Simulation summary

Calculations on gaseous CoO2 (name: cobalt dioxide) with binary-encounter-Bethe (BEB) theory on G0W0 levels//ωB97X-D3(BJ) (remark: not checked against measurements; a ground state's spin is unsure; spin-contaminated) yield a total electron-impact ionization cross section Q_ion(100 eV) of 6.60 Å², a total electron-impact ionization cross section Q_ion(200 eV) of 6.03 Å², a total electron-impact ionization cross section Q_ion(500 eV) of 4.06 Å² and a total electron-impact ionization cross section Q_ion(1000 eV) of 2.62 Å².